First-principles data

Q: What does rev-vdW-DF2 give for the reaction CH3C(CH)CHC(CH3)CH2O* + O* → CH3C(C)CHC(CH3)CH2O* + OH* on Ru(0001) (remark: not checked against measurements)?
A: The reaction energy (each species adsorbed separately) is 0.34 eV.

Task: estimate the optB88-vdW//r²SCAN+rVV10 result for the reaction [C4H7O2]* + Ru(tmm)(CO)3 → [C4H7O2]Ru(tmm)(CO)2* + CO (Ru(tmm)(CO)3 = tricarbonyl(trimethylenemethane)ruthenium) at a full inhibitor layer of butanoic acid (bound by nPrCOOH + OH* → C4H7O2* + H2O; 3.4 per nm²) on amorphous SiO2 with 4.1 OH per nm² (1.45 nm² cell) (remark: not checked against measurements; one patch of a glass that a learned potential made; the slab has a lower form).
Answer: reaction energy (from the separated reactants to the adsorbed products) 0.57 eV and reaction energy (from the separated reactants to the separated products) 0.85 eV

Q: What does HSE06-D3(BJ)//r²SCAN+rVV10 give for the reaction [C6H13S]* + Hf(NMe2)4 → NMe2* + [C6H13S]Hf(NMe2)3 (Hf(NMe2)4 = tetrakis(dimethylamido)hafnium) at a full inhibitor layer of hexanethiol (bound by HexSH + OH* → C6H13S* + H2O; 4.2 per nm²) on amorphous HfO2 with 6.7 OH per nm² (1.19 nm² cell) (remark: not checked against measurements; one patch of a glass that a learned potential made; the separated products may be too high)?
A: The reaction energy (from the separated reactants to the separated products) is 1.92 eV.

Q: What does RPBE//r²SCAN+rVV10 give for the reaction SiMe(NMe2)3 → C7H20N3Si* + H* (by C-H scission; SiMe(NMe2)3 = tris(dimethylamino)(methyl)silane) on clean Mo(110) surface (1.12 nm² cell) (remark: not checked against measurements)?
A: The reaction energy (from the separated reactants to the adsorbed products, with the surface annealed) is 0.16 eV.

Task: estimate the r²SCAN+rVV10//rev-vdW-DF2 result for *CH2NH2 → *CHNH2 + *H on the N/Ti-terminated TiN(100) facet (remark: not checked against measurements).
Answer: reaction energy (each species adsorbed separately) 1.22 eV

Q: What does rev-vdW-DF2 give for the elementary step SiHF3* → SiHF2* + F* on the Ni-terminated (100) surface of δ-Ni2Si (axes b < a < c) (remark: not checked against measurements)?
A: The reaction energy (each species adsorbed separately) is 0.21 eV.

Q: What does optB88-vdW//rev-vdW-DF2 give for the reaction CHOH* → CH* + OH* on Co/Si-terminated CoSi2(110) (remark: not checked against measurements)?
A: The reaction energy (each species adsorbed separately) is -1.31 eV.

Task: estimate the RPBE//rev-vdW-DF2 result for the reaction SiH2OH* → SiH2* + OH* on Si-terminated hexagonal MoSi2(10-11) (remark: not checked against measurements; the surface itself rearranges).
Answer: reaction energy (each species adsorbed separately) -0.14 eV

Q: What does HSE06-D3(BJ)//r²SCAN+rVV10 with a CCSD(T) cluster correction give for the reaction H* + H* → H2(g) (recombinative desorption) at two neighbouring atoms of a step's edge (Ge-H and Ge-H) on H-covered Si(001)-2×1 with unrebonded SB steps (4.73 nm² cell) (remark: not checked against measurements; a state with two lone dangling bonds may have a lower, spin-polarized form)?
A: The reaction energy (to the adsorbed products, before desorption) is 2.01 eV.

Q: What does r²SCAN+rVV10//rev-vdW-DF2 give for the reaction SiHCH3* → SiCH3* + H* on Ni/Si-terminated NiSi(111) (remark: not checked against measurements)?
A: The reaction energy (each species adsorbed separately) is -1.14 eV.

Task: estimate the optB88-vdW//r²SCAN+rVV10 result for the reaction HfCl4 → HfCl3* + Cl* at a full inhibitor layer of hexafluoroacetylacetone (enol) (bound by Hhfac → C5HO2F6* + ½ H2; 2.7 per nm²) on bare Cu(111) (1.48 nm² cell) (remark: not checked against measurements; the inhibitors move aside, over an unknown barrier).
Answer: reaction energy (from the separated reactants to the adsorbed products) -1.40 eV

Q: What does rev-vdW-DF2//r²SCAN+rVV10 give for the etch step *TaCl4 + *Cl → TaCl5(g) (the Ta is an adatom, and takes Cl from the terrace) on Ta(110) with 0.8 Cl per nm² on its terrace (1.23 nm² cell) (remark: not checked against measurements; the initial surface has a lower form)?
A: The reaction energy (to the separated products) is 5.32 eV.

Task: estimate the r²SCAN+rVV10//rev-vdW-DF2 result for the reaction EtCpH* → (EtCp)* + H* on Ir(211) (EtCpH: 1-ethylcyclopentadiene) (remark: not checked against measurements).
Answer: reaction energy (each species adsorbed separately) -0.39 eV

Q: What does r²SCAN+rVV10//rev-vdW-DF2 give for the reaction SiCH3* → CH3* + Si* on Si-terminated ZrSi2(021) (axes c < a < b) (remark: not checked against measurements)?
A: The reaction energy (each species adsorbed separately) is -0.25 eV.

Q: What does ωB97M-V//r²SCAN+rVV10 give for the reaction O-H* + Hf(NO3)4 → O-Hf(NO3)3* + HNO3 on amorphous Al2O3 with 7.2 OH/nm² (1.11 nm² cell) (remark: not checked against measurements; one patch of a glass that a learned potential made; other bonds change too; the slab has a lower form)?
A: The reaction energy (from the separated reactants to the adsorbed products) is -1.37 eV, the reaction energy (from the separated reactants to the separated products) is -0.69 eV and the desorption energy of the gaseous product is 0.69 eV.

Task: estimate the optB88-vdW//r²SCAN+rVV10 result for the reaction MoCl5 → MoCl4* + Cl* at a full inhibitor layer of pyridine (bound by pyridine → C5H4N* + H*; 3.8 per nm²), less one molecule per cell, on clean C54-TiSi2(001) (1.57 nm² cell) (remark: not checked against measurements; other bonds change too; the inhibitors move aside, over an unknown barrier; the slab has a lower form).
Answer: reaction energy (from the separated reactants to the adsorbed products) -5.34 eV